GGA-PBE run on Ca [No. 225], at 8 GPa finished: volume = 31.4 Å³ per atom
PET-OMat-S (machine-learned potential) run on IrPtSi2 [No. 11] finished: volume = 14.9 Å³ per atom
GGA-PBE run on InGaAlAs3 [Imm2] finished: volume = 25.5 Å³ per atom
PET-OMAD-S (machine-learned potential) run on TiRh2CuAl8 [No. 65] finished: volume = 17.2 Å³ per atom
rigid-ion Morse (force field) run on Mg3ZnO4 [No. 12] finished: volume = 9.4 Å³ per atom
PBE+D3(BJ) run on stannite-type Cu2ZnGeTe4 finished: volume = 26.7 Å³ per atom
CHGNet 0.3.0 (machine-learned potential) run on Au4In3Sn [No. 25], -2.4% uniaxial strain along [001] (remark: doubtful: it relaxed to a cell whose proportions differ from the given one's by over 8%) finished: volume = 22.3 Å³ per atom
GGA-PBEsol run on InGa3O6 [No. 8] finished: volume = 11.4 Å³ per atom